Computed values

r2SCAN meta-GGA predicts that LuGe2TaO8 (space group I-4) has a formation enthalpy of -2.63 eV atom⁻¹.
MACE-MPA-0+D3(BJ) (machine-learned potential) predicts that POFCl$_{2}$ (space group P2$_{1}$/c, #14) has a softest optical mode frequency at q = 0 (negative if unstable) of 37.18 cm-1.